Within HSE06, La_Hf in HfO2 (space group #29) (charge +2, spin 3/2, about C1 symmetry, nucleus: O with 2 Hf at 2.01 to 2.12 Å, 1 O at 2.29 Å and 1 La at 2.48 Å, 2.29 Å from the atom with the most spin) (remark: a lower, rearranged state exists; the ground state is unsure; the defect's images may have set the spin's place; the electron may be partly the host's own) is found to have a p-projected spin magnetization within the atom's PAW sphere of 0.308 electrons.